r²SCAN+U run on MgVSiO5 [Cc] finished: saturation magnetic polarisation J_s = 0.14 T
r2SCAN meta-GGA run on KCe2PaO6(O2) [P2/m] finished: hole mass 25° off [101] = 5.1 m0, hole mass 5° off [10−1] = 14 m0, hole mass along the b-axis = 20 m0